Simulation summary

Q: What does TPSS give for TaTi₃Si₄ [No. 47]?
A: The density of states within about 0.2 eV of the Fermi energy is 0.570 states/eV per atom.

Task: estimate the DFT (PBEsol) result for WSnO₅ [No. 6].
Answer: volume 13.6 A^3/atom

Experimentally, FePd (disordered fcc, Fm-3m) has a saturation moment per atom of 1.5 μB (298 K, atomically disordered).
Q: What does DFT (PBE) give for FePd [R-3m]?
A: The total magnetic moment per atom is 1.59 μB/atom.

Q: What does SCAN give for δ-WN [P-6m2]?
A: The density of states within about 0.2 eV of the Fermi energy is 0.479 states/eV per atom and the average band velocity magnitude at EF is 7.486 10⁵ m/s.

Task: estimate the r2SCAN meta-GGA result for ZrSiS [No. 129].
Answer: frequency of the lowest Γ-point optical mode (negative values denote imaginary frequencies) 133.2 cm^-1

Task: estimate the r2SCAN meta-GGA result for In₂TeS [No. 69] (biaxial ε∥ = +1%, (001) plane).
Answer: lattice constant a 7.055 Å, b-axis lattice constant 11.87 Å, c-axis length 11.69 Å, crystal density 5.287 g/cm³, mean NN distance 2.839 Å and shortest Te–neighbor distance in the first coordination shell 2.827 Å

Task: estimate the HSE06@PBE result for TeSe₅ [No. 5] (biaxial ε∥ = +1.5%, (010) plane).
Answer: calculated energy gap 0.67 eV

Q: What does DFT-LDA give for Co₂VGe [No. 225]?
A: The density of states within about 0.2 eV of the Fermi energy is 1.400 states/eV per atom, the average band velocity magnitude at EF is 1.589 10⁵ m/s, the spin polarisation of the electronic states near the Fermi level is -9.30 % and the maximum spin magnetic moment on a single atom is 0.811 Bohr magnetons.

Task: estimate the r2SCAN meta-GGA result for CdZnMg₄O₆ [No. 6] (remark: doubtful).
Answer: orientationally averaged effective hole mass (harmonic average) 1.641 m₀

Q: What does DFT (PBEsol) give for Ti₂SiV [No. 123]?
A: The volume is 14.2 A^3/atom.

Task: estimate the PBEsol+D3 result for Zn₃CdO₄ [No. 8].
Answer: volume 12.7 A^3/atom

Q: What does MACE-MPA-0 (machine-learned potential) give for Sn₂La [No. 65]?
A: The volume is 29.0 A^3/atom.

Task: estimate the DFT (PBE) result for AlYSi₂O₇ [No. 5].
Answer: calculated Eg (direct) 5.011 eV

Q: What does DFT (PBEsol) give for an isolated sheet of Bi₅SbTe₉ (-1% in-plane biaxial strain) (remark: doubtful)?
A: The orientationally averaged effective hole mass (harmonic average) is 1.152 m₀.

Task: estimate the MACE-MPA-0 (machine-learned potential) result for Al₂InYO₆ [No. 164].
Answer: formation energy per atom -2.88 eV/atom

Task: estimate the DFT-LDA result for ZrHfCN [No. 8].
Answer: density of states within about 0.4 eV of the Fermi energy 0.232 states/eV per atom